Calculated properties

Formula & Symmetry & Theory & Mean distance from Zr to its 8 nearest neighbours [Å] \\
\hline
ZrS3 & P21/m & HSE06+D3 & 2.626 \\
orthorhombic ZrTi$_{2}$Pd$_{3}$Zn$_{6}$ & #44 & DFT (r2SCAN) & 2.779 \\